Calculated properties

hybrid DFT (HSE06) run on Nb3VO10 (#1) finished: formation energy = -2.61 eV atom⁻¹
DFT (r2SCAN) run on Mg3O2Se (#71) finished: formation energy = -2.10 eV atom⁻¹
r²SCAN+D3(BJ) run on MgAg6Al (#187) (remark: doubtful: it includes the strain energy of another functional's geometry) finished: formation energy = -0.08 eV atom⁻¹
PET-MAD-S 1.6 (machine-learned potential) run on MgZn3Se3Te (#38) finished: formation energy = -0.94 eV atom⁻¹
hybrid DFT (HSE06) run on Ca2HfZrO6 (C2/m) finished: formation energy = -3.38 eV atom⁻¹
hybrid DFT (HSE06) run on Ti2Ag2Cu2InAl (P-4m2) finished: formation energy = -0.08 eV atom⁻¹
revTPSS run on CsBrF6 (#166) finished: formation energy = -1.48 eV atom⁻¹
PET-OMAD-S (machine-learned potential) run on AgInSn (#46) finished: formation energy = -0.05 eV atom⁻¹
r²SCAN+rVV10+SOC run on Ba4Hg2BiAsSb2 (#6) (remark: doubtful: it includes the strain energy of another functional's geometry) finished: formation energy = -0.98 eV atom⁻¹
SevenNet-0 (machine-learned potential) run on MoRu7 (#187) finished: formation energy = 0.05 eV atom⁻¹
DFT (r2SCAN) run on GaTaO4 (I41md) finished: formation energy = -2.65 eV atom⁻¹
DFT (r2SCAN) run on NbV2In3 (#12) finished: formation energy = 0.11 eV atom⁻¹
DFT-PBEsol run on Pd2ZnAl (#123) finished: formation energy = -0.75 eV atom⁻¹
SevenNet-l3i5 (machine-learned potential) run on Hf2WNi (P4/mmm) finished: formation energy = -0.25 eV atom⁻¹
r²SCAN+rVV10 run on Y2Ni6B (#225) finished: formation energy = -0.36 eV atom⁻¹
DFT (r2SCAN) run on Rb2LiAlF6 (#164) finished: formation energy = -3.45 eV atom⁻¹